the reaction N2O* → N2* + O* on Co(0001); rev-vdW-DF2 (remark: this method missed its lab check); activation barrier from the adsorbed reactant: 0.04 eV; energy of the transition state relative to the gas-phase reactant: -0.78 eV
reaction Ru(dmbd)(CO)3* → Ru(CH3C(CH)C(CH2)CH3)(CO)3* + H* on Ru(0001) precovered with 7.5 NH per nm², 1.59 nm² cell, dmbd: 2,3-dimethylbutadiene; optB88-vdW//rev-vdW-DF2 (remark: the same calculation in rev-vdW-DF2 missed its lab check on clean surfaces' barriers); activation barrier from the adsorbed reactant: 1.05 eV; energy of the transition state relative to the gas-phase reactant: -1.70 eV